Simulation summary

| Formula | Space group | Case | Method | Remark | Result |
|---|---|---|---|---|---|
| zinc-blende GaAs | F-43m | B on Ga's site next to interstitial H, charge -1, atom: B with 1 H at 1.20 Å and 3 As at 2.13 Å, part of the defect | r²SCAN ΔSCF | such values missed their lab check, which had only other elements; one k-point can split like atoms by about 0.3 eV | B 1s binding energy minus that of boron substituting for gallium in charge state 0 -1.23 eV; initial-state contribution to the B 1s core-level shift relative to substitutional B on the Ga site in charge state 0 -1.45 eV; final-state screening term in ΔEB(B 1s) relative to B_Ga(q = 0) 0.22 eV |
| Hf0.5Zr0.5O2 in the polar orthorhombic Pca2_1 structure with La replacing 6.25% and Si replacing 3.12% of the cations, charge-balanced by vacancies on 1.56% of the O sites | - | σ = 0, single SQS configuration, Zr15Hf14La2SiO63 | DFT-HSE06 | not checked against measurements | arithmetic mean of the Voigt and Reuss bulk moduli 185 GPa; GH 89 GPa |
| NO-covered Si-terminated tetragonal WSi2(112) | - | in-plane cell area 1.24 nm² | RPBE//rev-vdW-DF2 | not checked against measurements; the surface itself rearranges; at best metastable in rev-vdW-DF2 | average adsorption energy per adsorbate at a coverage of 6.4 nm⁻² (negative if bound) -1.80 eV; average adsorption energy per adsorbate at a coverage of 7.2 nm⁻² (negative if bound) -1.70 eV; average adsorption energy per adsorbate at a coverage of 9.6 nm⁻² (negative if bound) -1.24 eV |
| InGaZnO4 (R3m) with Lu on 25% of the Zn sites (3.1×10²¹ cm⁻³) | - | crystal with Ga and Zn in separate layers, periodic array of neutral dopants, at the undoped r2SCAN lattice, no spin-orbit coupling | TASK on r²SCAN geometries | not checked against measurements | ΔEV on doping (host-core aligned) -0.520 eV; Bloch spectral weight of the VB edge 51 %; Lu contribution to the valence band maximum 1.1 %; doping-induced conduction band edge shift (aligned at the host cores) -0.112 eV; spectral weight PKm(k) of the conduction band edge state 98 %; CBM weight on Lu 2.7 % |
| Rh | Fm-3m | free-standing 1.06 nm diameter [111] nanowire, 42 atoms per repeat | RPBE on rescaled r²SCAN geometries | not checked against measurements | formation energy per atom relative to the parent bulk crystal at 0 K 0.750 eV atom⁻¹; energy relative to bulk, normalised to the nominal surface area (T = 0 K) 2.25 J/m^2 |
| one added water molecule (whole or as two hydroxyls) in amorphous Ga-Zn oxide (Ga:Zn = 5:1) | - | at a site beside a void where it rests at charge 0 as two hydroxyls, with O bonded to Ga at 1.93 Å, Ga at 2.11 Å, Ga at 2.11 Å, and O bonded to Ga at 1.93 Å, Ga at 1.97 Å, Fermi level at the conduction band minimum, against water vapour | HISS | a learned potential made the glass; not checked against measurements, and a related check on crystals missed; without dispersion; one site in one model | E^f (q = 0) -0.51 eV |
| N3≡Ga• dangling bond near the SiO2/Al0.25Ga0.75N polar-face interfaces | - | 0.6 Å into the Al0.25Ga0.75N from interface 1, the metal face, (0001), of Al0.25Ga0.75N against SiO2, total charge 0, reaction: Ga• + H2 → Ga-H + H | HISS | one path at one site in one model; the H2 is bound to the site; the released atom ends up bonded, not free; not checked against measurements | activation energy of the forward reaction 1.11 eV; activation energy of the reverse reaction 1.05 eV; reaction energy 0.06 eV |
| gas-phase dissociative electron attachment e⁻ + Hf(tBu)(OMe)3 → Hf(tBu)(OMe)2⁻ + OCH3 | - | - | PBE0-D3(BJ)//ωB97X-D3(BJ) | not checked against measurements | thermodynamic energy threshold E_thr at 0 K 4.89 eV |
| bare TiN(100) | - | (1-ethyl-1,4-cyclohexadiene)(ethylbenzene)ruthenium adsorbed on a full inhibitor layer of butylphosphonic acid (bound by BuPO3H2 → PC4H10O3* + ½ H2; 5.6 per nm²), less one molecule per cell,, 1.78 nm² cell, gas at 10 Pa | transition-state theory on r²SCAN+rVV10 | not checked against measurements; its electronic state is in doubt; with estimated vibrations | common logarithm of the fraction of sites occupied by the intact molecule at equilibrium at 250 °C, disregarding reactions -10.2 |
| bare W(110) vs. amorphous Si3N4, NH2 and NH densities 4.3 and 4.3 nm⁻² | - | initial uptake of trichloro(cyclopentadienyl)hafnium after the inhibitor acetylacetone (enol) (100 Pa; a layer with a one-molecule gap in each cell wherever it stays), P_prec = 10 Pa | transition-state theory on rev-vdW-DF2//r²SCAN+rVV10 (no better than guessing on published processes) | this method missed its lab check on sticking probabilities; first steps on ideal surfaces, not a film's selectivity; one patch of a glass that a learned potential made; the slab has a lower form; this approach missed its lab check on selectivity; uptake on W(110) may be too high | lg of the substrate-to-substrate uptake rate ratio, W(110) divided by Si3N4, T = 150 °C 2.1; lg of the substrate-to-substrate uptake rate ratio, W(110) divided by Si3N4, T = 250 °C 3.0 |
| gaseous MoCl4(PMe3)⁻ | - | quartet, anion of: tetrachloro(trimethylphosphine)molybdenum | ωB97X-D3(BJ) | - | Hirshfeld partial charge on molybdenum 0.38 e; minimum Hirshfeld atomic charge q(Cl) -0.39 e; maximum Cl partial atomic charge (Hirshfeld) -0.38 e; Hirshfeld charge on the trimethylphosphine ligand 0.17 e; spin population (Hirshfeld) of the molybdenum atom 2.42; Hirshfeld atomic spin population of each Cl 0.12 |
| cubic SrTiO3 | Pm-3m | Zn on Sr's site | DD-RSH-CAM | - | q_min (lowest stable charge state) 0.00 e |
| Al3Sc (scandium trialuminide) | Pm-3m | slip by 1/6[11-2] on the (111) plane, 2.43 Å between the planes across the cut, 3% out-of-plane tensile strain, constant-stress enthalpy including the work term of the normal load | DFT-r2SCAN | not checked against measurements | γus (normal relaxation only) 505 mJ/m²; normalised shear displacement at the peak of the γ-line, out-of-plane relaxation only 0.72; theoretical shear strength from the maximum slope of the γ-surface slip path, with relaxation only perpendicular to the slip plane 6.73 GPa; γ-surface energy at the full slip vector, atoms relaxed only perpendicular to the slip plane 452 mJ/m² |
| monoclinic hafnium oxide | P2_1/c | complex formed by substitutional Ti on the Hf site and an O monovacancy, charge state 0, S = 1, O site with 3 Hf neighbors at 2.08 Å on average, approximate C1 symmetry | r²SCAN on HSE06 geometries | - | N↑ − N↓ summed over all Hf atoms 0.37 electrons; N↑ − N↓ summed over all O atoms 0.36 electrons; N↑ − N↓ summed over all Ti atoms 1.27 electrons |
| amorphous InGaZnO4 (cooled at 3 K/ps) | - | Ga atom (neighbours O at 1.79, 1.80 and 1.85 Å; H at 1.68 Å; nearest metal Zn at 2.96 Å; 1.64 Å from the defect) at an O vacancy holding one H (charge +1; as H on metal; the missing O was bonded to 2 In, 1 Ga and 1 Zn; nearest metals Ga at 1.6 Å, Zn at 2.0 Å, In at 2.2 Å, In at 2.6 Å and Zn at 3.3 Å) | HSE06 on r²SCAN geometries | such values missed their lab check; a learned potential made the glass | ⁷¹Ga QCC (C_Q) 22.9 MHz; ηQ 0.81 |
| surface reaction N2H4(ad) → NH2NH(ad) + H(ad) on ethylbenzene-modified Mo(110) (1.1 molecules nm⁻²) | - | 1.75 nm² cell, PhEt: ethylbenzene | rev-vdW-DF2 | this method missed its lab check on clean surfaces' barriers | ETS − EIS, with the adsorbed reactant as initial state 0.50 eV; activation barrier for the back reaction starting from separately adsorbed products 1.79 eV |